low-density non-crystalline InGaZnO4 (mass density 5.53 g/cm³), O atom (bonded to 3 In and 1 Zn; 2.65 Å from the defect) at interstitial H (charge -1; as H on metal; nearest metals In at 2.0 Å, In at 2.0 Å, Zn at 2.4 Å, Zn at 2.9 Å and In at 3.1 Å) by r²SCAN (remark: not checked against measurements; a learned potential made the glass; usually not the lowest form at this charge; without the cell's charged background, about 0.2 eV higher per unit of positive charge; with the core hole its sign may differ) -> initial-state O 1s binding-energy shift (relative to its element's mean in the defect-free film) 0.16 eV, initial-state O 1s binding-energy shift (relative to the same atom without the defect) -0.24 eV